| crystal | symmetry | method | shortest distance between two atoms [Å] |
|---|---|---|---|
| monoclinic CdNiPt2 | C2/m, #12 | LDA | 2.630 |
| monoclinic AlSc3N4 | C2/m, #12 | r2SCAN | 2.128 |
| monoclinic Ni2Ti2GeSi | P2_1/m, #11 | r2SCAN | 2.285 |
| monoclinic NbAlO4 | P2_1, #4 | PBEsol | 1.862 |
| monoclinic Rh4SrBaGe4 | C2/m, #12 | PBEsol | 2.423 |
| monoclinic In2ScYN4 | C2/m, #12 | PBE | 2.301 |
| monoclinic AlMo2Li3O6 | C2/m, #12 | LDA | 1.909 |
| monoclinic In5Ag2 | C2/m, #12 | PBEsol | 2.998 |
| monoclinic ZrHfO4 | Pc, #7 | PBEsol | 2.031 |
| PdNiGeSi | P21/m | PBEsol | 2.263 |
| monoclinic GeSiO4 | P2_1/c, #14 | PBE | 1.765 |
| monoclinic Al3InN4 | Cm, #8 | PBEsol | 1.860 |